Calculated properties

When wurtzite BeO with 41.7% Zn on the cation sublattice (zero stress, single Be28Zn20O48 SQS, monodomain state) is calculated with LDA (remark: not checked against measurements), the C11 is 305 GPa, the C12 is 136 GPa, the C13 is 122 GPa, the C33 is 348 GPa and the C44 is 78 GPa. We ran HSE06 on an O vacancy in amorphous InGaZnO4 of low density (4.75 g/cm³) (168-atom sample no. 8, Fermi level at the conduction band minimum, against ½O2) (remark: a learned potential made the glass; not checked against measurements; corrected for the glass's own relaxation; a lower path may be missing) and found that its sum of the lowest formation energy and the long-range migration barrier, charge +2 is 4.23 eV. When one Zr adatom on freestanding monolayer h-BN with a ring vacancy of six atoms (adsorption geometry, 66-atom sheet under periodic boundary conditions) is calculated with HSE06+rVV10 on r2SCAN+rVV10 geometries, the HOMO level, with the atom-side vacuum level as zero is -5.61 eV and the absolute LUMO level on the vacuum scale, atom side is -3.78 eV. When a neutral Ne atom interacting with a neutral Sn atom in vacuum (collision treated classically, repulsive wall only, lowest state found, as a function of relative translational energy) is calculated with scalar-relativistic Hartree-Fock (remark: not checked against measurements), the σMT(E = 100 eV) is 3.48 Å², the σMT(E = 300 eV) is 2.08 Å², the σMT(E = 1000 eV) is 1.01 Å² and the σMT(E = 3000 eV) is 0.473 Å². We ran PBEsol ΔSCF on r2SCAN+rVV10 geometries on a Hf atom (in Cl3Hf; bonded to 3 Cl, and to 3 O of the surface) of reacted HfCl4 (split into Cl3Hf (on Hf and O) and Cl (on Hf)) on hydroxylated monoclinic HfO2(-111) surface (2.3 terminal OH/nm², 2.3 bridging OH/nm²) (0.76 nm⁻² coverage) (remark: not checked against measurements; other products may be lower; less sure for a transition metal in a compound) and found that its Hf 4f7/2 BE shift from Hf with 4 bonded Cl neighbors in HfCl4 vapor is -2.37 eV. When N on O's site next to a vacancy of O in monoclinic ZrO2 (space group P21/c) (charge 0, spin 1/2, on the O site with 4 Zr at a mean 2.21 Å and the O site with 3 Zr at a mean 2.09 Å, about C1 symmetry, nucleus: Zr with 6 O at 2.08 to 2.28 Å and 1 N at 2.21 Å, 6.23 Å from the atom with the most spin) is calculated with PBEsol on HSE06 geometries (remark: hardly checked against measurements for such a metal; the orbital term is left out, and may be large; the isotropic part lacks core polarization), the anisotropic component (A∥ − A_iso)/2 of the ⁹¹Zr hyperfine tensor is -0.98 MHz. When scission of surface-bound AlH2(CH3) into surface-bound AlH2 and CH3 on the Al/Ir termination of IrAl(110) is calculated with r2SCAN+rVV10//rev-vdW-DF2 (remark: the same calculation in rev-vdW-DF2 missed its lab check; a bond is so stretched that an adsorbate may be little more than its pieces; the barrier may be far too high, as the path may not begin at the reactant's lowest pose), the barrier height from the adsorbed reactant to the transition state is 1.53 eV. When a full inhibitor layer of pyridine (bound by pyridine → pyridine*) on clean ruthenium (0001) surface (A = 1.57 nm², θ = 2.5 molecules nm⁻²) is calculated with r2SCAN+rVV10, the diameter of the largest gap after removing the most weakly bound molecule is 6.3 angstrom, the projected vdW area of the molecules per unit surface area, overlaps counted once is 0.83, the diameter of the largest gap in the layer is 2.0 angstrom and the mean thickness of the molecular layer, from the surface to each molecule's top atom is 2.7 angstrom. We ran HISS + transition-state theory with a kT/h prefactor on an N-Ga3 dangling bond near the polar GaN/Si3N4 interfaces (0.8 Å into the GaN from interface 2, the N face, (000-1), of GaN against Si3N4, total charge 0, reaction: N• + H2 → N-H + H) (remark: one path at one site in one model; the released atom ends up bonded, not free; the reactants have a lower arrangement; not checked against measurements) and found that its log10 of the ZPE-corrected forward rate constant in s⁻¹ at 125 °C is 11.0 and its log10 of the ZPE-corrected forward rate constant in s⁻¹ at 400 °C is 12.0. We ran r2SCAN on the Si atom adsorbed on Si–Zr-terminated C49-ZrSi2(001) (surface reconstruction not considered) (remark: not checked against measurements; uses lower magnetic states in which it wasn't relaxed; this ideal face wouldn't be stable in equilibrium) and found that its E_form^eff (T = 300 °C, vs. bulk crystal at exact stoichiometry) is -0.79 eV. When the dissociation of adsorbed CH2CCHCH into adsorbed CH2CCHC and H on Rh(111) is calculated with r2SCAN+rVV10//rev-vdW-DF2 (remark: not checked against measurements; the slab's lower magnetic state isn't used), the ΔE_rxn (species adsorbed separately) is -0.08 eV. We ran r2SCAN on interstitial H (charge +1) in amorphous In-Ga-Zn oxide (In:Ga:Zn = 1:1:4) (remark: not checked against measurements; a learned potential made the glass; without the cell's charged background, about 0.2 eV higher per unit of positive charge; with the core hole its sign may differ; some sites include a lasting rearrangement of the glass) and found that its initial-state O 1s core-level shift (CLS) in binding energy versus the same atoms in the pristine host, averaged first over non-OH O within a 4 Å radius of the defect and then over 15 defect sites is 0.07 eV, its initial-state O 1s binding energy shift (averaged over non-hydroxyl O within 4 Å of the defect, relative to the same atoms in the defect-free structure, minimum of 15 sites) is -0.04 eV and its initial-state O 1s core-electron binding energy shift (ΔCEBE) from the same atoms in the defect-free host, averaged over non-hydroxyl O within 4 Å of the defect, maximum of 15 sites sampled is 0.16 eV. We ran RPBE//r2SCAN+rVV10 on 3-hexyne adsorbed on bare Pt(111) (1.07 nm² cell) (remark: not checked against measurements; its electronic state is in doubt) and found that its non-dissociative adsorption energy (negative if bound) is -1.31 eV. We ran transition-state theory on RPBE//r2SCAN+rVV10 on the reaction O-Sn(NMe2)3* + H → O-Sn(NMe2)2* + HNMe2 (ligand's removal by a hydrogen atom; following O-H* + Sn(NMe2)4 → O-Sn(NMe2)3* + HNMe2; the grafted Sn is bonded to one O of the surface) on α-cristobalite SiO2(101) terminated by 4.9 non-geminal single silanol groups per nm² (surface cell area 1.63 nm²) (remark: not checked against measurements; a barrierless path may exist; a lower path may exist) and found that its lg(r/s⁻¹) per free surface site, gas → TS, 1 Torr, 100 °C is 3.0, its lg(r/s⁻¹) per free surface site, gas → TS, 1 Torr, 200 °C is 3.4, its lg(r/s⁻¹) per free surface site, gas → TS, 1 Torr, 300 °C is 3.6 and its lg(r/s⁻¹) per free surface site, gas → TS, 1 Torr, 400 °C is 3.8. We ran B2GP-PLYP-D3(BJ)//ωB97X-D3(BJ) on gaseous Ru(MeCp) (name: (methylcyclopentadienyl)ruthenium) (remark: not checked against measurements) and found that its adiabatic IE is 5.42 eV and its vertical electron affinity is 0.47 eV. When the gas-phase reaction SiH3(NEt2) → SiH3(NHEt) + C2H4 is calculated with transition-state theory on ωB97M-V//PBE0-D3(BJ) (remark: not checked against measurements), the log10 of the high-pressure-limit rate constant in s⁻¹ at 200 °C is -18.7, the log10 of the high-pressure-limit rate constant in s⁻¹ at 300 °C is -13.1 and the log10 of the high-pressure-limit rate constant in s⁻¹ at 400 °C is -9.2. We ran r2SCAN-D4//ωB97X-D3(BJ) on the gas-phase dissociative ionization e⁻ + GeMe3Et → GeMe3 + C2H5⁺ + 2 e⁻ (remark: not checked against measurements) and found that its thermochemical threshold Eth(0 K) is 11.26 eV. We ran r2SCAN + T-matrix and Boltzmann transport on a Li interstitial defect in alpha-Al2O3 (space group R-3c) (charge state +1, free-carrier scattering neglected, defect concentration 1 × 10²⁰ cm⁻³) (remark: this method missed its lab check on dopants that give free carriers; the defect's scattering is probably a little low) and found that its lattice thermal conductivity perpendicular to the c axis at room temperature is 36.0 W/(m·K) and its lattice thermal conductivity along the c axis at room temperature is 37.2 W/(m·K). When MoOF4 adsorbed on a full inhibitor layer of acetylacetone (enol) (bound by Hacac → C5H7O2* + ½ H2; 3.4 per nm²) on bare TiN(100) (1.78 nm² cell) is calculated with transition-state theory on optB88-vdW//r2SCAN+rVV10 (remark: not checked against measurements; each molecule is taken to wait as the bound ion; its electronic state is in doubt; the adsorbed precursor is ionized, so this holds only at about one per cell; with estimated vibrations), the activation energy of non-dissociative desorption at 400 °C (Arrhenius) is 1.52 eV, the log10(k_des/s⁻¹) for molecular desorption at 250 °C is 1.3, the log10(k_des/s⁻¹) for molecular desorption at 400 °C is 4.6 and the log10(k_des/s⁻¹) for molecular desorption at 550 °C is 6.6. When an O atom (bonded to 1 Ga and 3 Zn; 2.01 Å from the defect) at an O vacancy (charge +2; the missing O was bonded to 1 Ga and 2 Zn; nearest metals Zn at 1.9 Å, Ga at 2.4 Å, Zn at 2.5 Å, Ga at 2.8 Å and Zn at 3.6 Å) in amorphous indium gallium zinc oxide with an atomic ratio of In:Ga:Zn = 1:3:6 is calculated with LAK on r2SCAN geometries (remark: such values missed their lab check; a learned potential made the glass), the C_Q (e²qQ/h) of ¹⁷O is 4.54 MHz. When VRh3 (space group Pm-3m) (geometry optimized at the r²SCAN level) is calculated with HSE06 + Boltzmann transport with a constant mean free path (remark: the same calculation in r2SCAN missed its lab check), the Hall carrier concentration nH at 295 K (from the magnitude of the mean RH) is 9.01 ×10²² cm⁻³ and the Hall mobility per nanometre of carrier mean free path (T = 295 K) is 0.682 cm²/(V s). When Br in place of one Si atom 0.6 Å below the Si-terminated hexagonal MoSi2(10-11) surface (Br relaxes off the site) is calculated with r2SCAN+rVV10 on rescaled rev-vdW-DF2 geometries (remark: the same calculation in rev-vdW-DF2 missed its lab check on pure metals), the formation energy of substitutional Br on the Si site relative to HBr(g) − 1/2 H2(g) and Si(s) is -0.50 eV and the solute segregation energy (zero at the corresponding site 4.5 Å deep, negative where this site is more stable) is -5.07 eV. When a free-standing 0.47 nm diameter [001] nanowire of RhSi (space group Pnma) (8 atoms per repeat, as Rh4Si4) is calculated with r2SCAN (remark: not checked against measurements; partly reconstructed from the ideal cut), the formation energy per atom relative to the parent bulk crystal at 0 K is 1.560 eV/atom and the excess energy normalized by the nominal surface area at 0 K is 2.13 J m-2. When a freestanding Hf0.5Zr0.5O2 membrane with (110) faces and 16 cation layers, derived from the polar oIII polymorph (Pca2_1) (polarization along the c axis, alternating Hf/Zr layers, bare surfaces) is calculated with r2SCAN+rVV10 (remark: not checked against measurements), the cation layer 7–8 spacing (surface layer = 1, avg. of both sides) is 1.574 angstrom and the cation layer 8–9 spacing (surface layer = 1, avg. of both sides) is 2.063 angstrom. When the ligand-exchange pathway from Rh(CH2CHCH2)3 + BCl3 to Rh(CH2CHCH2)2Cl + BCl2CH2CHCH2 in the gas phase is calculated with ωB97M-V//ωB97X-D3(BJ), the κ_Eckart (highest TS, 100 °C) is 1, the κ_Eckart (highest TS, 200 °C) is 1, the κ_Eckart (highest TS, 300 °C) is 1 and the κ_Eckart (highest TS, 400 °C) is 1. When the reaction Ta(N(CH3)2)2N* + H* → Ta(N(CH3)2)N* + HN(CH3)2* on N-terminated ε-TaN(10-11) is calculated with harmonic transition-state theory on RPBE//rev-vdW-DF2 (remark: the saddle is only one stage's, and another may be higher; DFT didn't follow the whole path), the lg(kf/s⁻¹) at 200 °C, site-normalised, unit coverages is -9.8, the lg(kf/s⁻¹) at 300 °C, site-normalised, unit coverages is -5.7, the lg(kf/s⁻¹) at 400 °C, site-normalised, unit coverages is -2.8 and the log10(k_rev/s⁻¹) at 300 °C, per site at unit coverages is 2.6. We ran HISS on a C dangling bond (backed by three C, a C on a Si site of the top layer) with P in place of the C near the interface of SiO2 on the polar faces of 4H-SiC (model 4) (depth 1.1 Å in the 4H-SiC, SiO2 on Si-face (0001), interface 1) (remark: one site in one model; one charge is only metastable; the same calculation in HSE06 missed its lab check) and found that its trap energy ET − EV for the +2/+1 transition, with EV of 4H-SiC is -0.01 eV. We ran r2SCAN on an O atom (bonded to 2 In and 2 Zn; to 1 In and 2 Zn without the defect; 2.80 Å from the defect) at interstitial H (charge -1; as H on metal; nearest metals In at 1.8 Å, Zn at 2.2 Å, Zn at 2.5 Å, Zn at 3.2 Å and In at 3.3 Å) in amorphous In-Ga-Zn oxide (In:Ga:Zn = 5:1:6) (remark: such values missed their lab check; a learned potential made the glass; usually not the lowest form at this charge) and found that its C_Q (e²qQ/h) of ¹⁷O is 2.85 MHz and its quadrupole asymmetry parameter η is 0.72. When the reaction Si-O + HF → Si-F + H-O of one molecule with one Si-O bond in amorphous SiO2 with one OH group to six Si (modelled as Si36O75H6) (at one 1.62 Å bond picked for a low product, with the attacked Si bonded to 4 O, and the leaving O to 2 Si at an angle of 138° to the bond) is calculated with PBE0-D3(BJ) on r2SCAN+rVV10 geometries (remark: barely checked against measurements; the glass is a bond-switching model; probably about 0.2 eV too low, to judge by coupled cluster on molecules), the TS energy (relative to the isolated molecule and bare glass) is 0.92 eV and the energy barrier relative to the most stable pre-reaction complex at the bond is 1.39 eV. When an ordered monolayer of the phosphonic acid C12H24F3O3P (R-PO(OH)2 → RPO3H* + H*, R = 12,12,12-trifluorododecyl, H* on a surface anion) on clean Cu2O(111) surface (packing density 2.15 molecules/nm², 2 per supercell) is calculated with r2SCAN+rVV10 on rev-vdW-DF2 geometries (remark: not checked against measurements; a non-stoichiometric surface may be more stable; a proton has passed between the heads, so the equation gives their average form; includes a rearrangement of the surface), the ΔE_rxn per molecule (vs uncoated surface + gas, negative if favourable) is -3.44 eV. We ran PBEsol on r2SCAN geometries on an excess Mg atom in non-crystalline GeO2 (EF = E_CBM − Eg/2) (remark: not checked against measurements; a learned potential made the glass) and found that its stable charge state q is 2 e. When the gas-phase dissociative ionization e⁻ + GaMe(OSiH3) → GaMe⁺ + SiH3O + 2 e⁻ is calculated with PBE0-D3(BJ)//ωB97X-D3(BJ) (remark: not checked against measurements), the thermochemical threshold Eth(0 K) is 10.81 eV.